tetragonal Pb4CdSe5 (space group I4/mmm)
functional: HSE06
electron band mass: 0.21 m₀

orthorhombic C8H6Br2N2 (space group Pca2_1)
functional: r²SCAN+rVV10
electron band mass: 1.68 m₀

monoclinic Bi2Te3 (space group P2_1/m)
functional: r²SCAN+D4
electron band mass: 0.14 m₀
experimental value: Bi2Te3 (tetradymite, R-3m): electron mass 0.58 m_e (density-of-states)

orthorhombic GaMnNO (space group Pca2_1)
functional: mBJ
remark: not the ground state
electron band mass: 0.28 m₀

orthorhombic Zn2PbO3 (space group Immm)
functional: AM05
electron band mass: 0.88 m₀

tetragonal Fr2AsOF5 (space group I4mm), uniaxial strain ε = -1.6% along [110]
functional: HSE06
electron band mass: 0.56 m₀

orthorhombic Cr2BaO5 (space group Pmmn)
functional: PBEsol
remark: doubtful: the gap is so narrow that the bands may be inverted
electron band mass: 3.50 m₀

tetragonal MgLi2GeTe4 (space group I-4)
functional: BEEF-vdW
electron band mass: 0.53 m₀

TiSn4S4Se6 (space group P3m1)
functional: rev-vdW-DF2
remark: doubtful
electron band mass: 0.72 m₀

palmierite-type V2Sr3O8, uniaxial strain ε = +1.5% along [1-100]
functional: r2SCAN
remark: doubtful
electron band mass: 2.20 m₀

PtS (space group P42/m)
functional: PBEsol
remark: doubtful: the gap is so narrow that the bands may be inverted
electron band mass: 0.77 m₀

C6H4ClNO (space group P21), at 1 GPa
functional: mTASK
remark: doubtful
electron band mass: 5.27 m₀

orthorhombic ZnBeSe2 (space group Pmc2_1)
functional: LDA
electron band mass: 0.16 m₀

orthorhombic CdPb3SSe3 (space group Imm2), uniaxial strain ε = -1% along [100]
functional: HSE06
electron band mass: 0.18 m₀

TlInCl6 (space group C2), -3.6% biaxial strain in the (001) plane, other dimensions held
functional: mBEEF
electron band mass: 1.07 m₀

monoclinic C10H6Ga2F4N4 (space group C2/m), uniaxial strain ε = +1.5% along [001]
functional: r²SCAN+rVV10
electron band mass: 3.04 m₀

monoclinic ZnCdCs4Ge2 (space group C2/m), (001) in-plane biaxial strain of +1.5%
functional: r2SCAN
electron band mass: 0.52 m₀

trigonal Al3GaSbAs3 (space group P3m1)
functional: MS1
remark: doubtful: the gap is so narrow that the bands may be inverted
electron band mass: 0.09 m₀

monoclinic CdI3 (space group C2)
functional: HSE06
remark: doubtful
electron band mass: 2.35 m₀

monoclinic In2Si2O7 (space group P2_1/m)
functional: EV93
electron band mass: 0.36 m₀

α-UNa2O4, sheared by +4.5% between the [010] and [100] axes
functional: PBEsol
remark: doubtful
electron band mass: 8.89 m₀

BaSr2CaS4 (space group Cmmm), -2% biaxial strain in the (001) plane
functional: MS0
remark: doubtful
electron band mass: 0.44 m₀

Ruddlesden-Popper TiSr2O4 (space group I4/mmm)
functional: PBEsol
remark: doubtful
electron band mass: 0.59 m₀

triclinic C6H12Bi2O8 (space group P-1)
functional: rVV10
electron band mass: 1.33 m₀

orthorhombic AlScBaO4 (space group Imma)
functional: r2SCAN
electron band mass: 0.71 m₀

HfZr2Se6 (space group P-31c), +2% biaxial strain in the (0001) plane, other dimensions held
functional: r²SCAN+D3(BJ)
electron band mass: 0.61 m₀

triclinic Sn2LiCl5 (space group P1)
functional: PBEsol
electron band mass: 0.66 m₀

monoclinic ordered Zn0.25Cd0.75S (space group Pm)
functional: PBEsol+D3(BJ)
electron band mass: 0.12 m₀

monoclinic LuYSrF8 (space group C2/c)
functional: PBEsol
electron band mass: 0.68 m₀

Sr2ZrO2Te2 (space group I4/mmm)
functional: TASK
electron band mass: 0.59 m₀

monoclinic Al7P6Sb (space group Cm), P = 0.5 GPa
functional: r2SCAN
remark: doubtful
electron band mass: 0.33 m₀

cubic CsH (space group Pm-3m), (111) in-plane biaxial strain of +3%
functional: PBEsol
electron band mass: 0.39 m₀